First-principles data

Compound & Case & Functional & Remark & Common logarithm of an upper bound on the second-order rate coefficient in cm³ molecule⁻¹ s⁻¹ at 100 °C in the infinite-pressure limit & Common logarithm of an upper bound on the second-order rate coefficient in cm³ molecule⁻¹ s⁻¹ at 200 °C in the infinite-pressure limit & Common logarithm of an upper bound on the second-order rate coefficient in cm³ molecule⁻¹ s⁻¹ at 300 °C in the infinite-pressure limit & Common logarithm of an upper bound on the second-order rate coefficient in cm³ molecule⁻¹ s⁻¹ at 400 °C in the infinite-pressure limit \\
\hline
protolysis reaction AlF$_3$(g) + CH$_3$CH(CH$_3$)OH(g) → Al(CH$_3$CH(CH$_3$)O)F$_2$(g) + HF(g) & - & collision-limit rate theory on PW6B95-D3(BJ)//ωB97X-D3(BJ) & the same calculation in ωB97M-V missed its lab check on rates; no saddle was found, and the real rate may be far lower; the pair may be trapped as a complex & -15.6 & -14.6 & -13.9 & -13.4 \\
the gas-phase ligand exchange TiCl4 + AlI3 → TiCl3I + AlClI2 & - & collision-limit rate theory on ωB97M-V//ωB97X-D3(BJ) & not checked against measurements; no saddle was found, and the real rate may be far lower & -9.8 & -9.7 & -9.7 & -9.6 \\
the gas-phase ligand exchange MoBr4 + Al(CH3)2Cl → MoBr3Cl + Al(CH3)2Br & - & collision-limit rate theory on PW6B95-D3(BJ)//ωB97X-D3(BJ) & not checked against measurements; no saddle was found, and the real rate may be far lower & -10.3 & -10.0 & -9.9 & -9.8 \\
formation of CoH(tmeda)Cl and AlH$_2$Cl from Co(tmeda)Cl$_2$ and AlH$_3$ by gas-phase ligand exchange & tmeda: tetramethylethylenediamine & collision-limit rate theory on PBE0-D3(BJ)//ωB97X-D3(BJ) & not checked against measurements; no saddle was found, and the real rate may be far lower; the pair may be trapped as a complex & -10.9 & -10.3 & -9.9 & -9.7 \\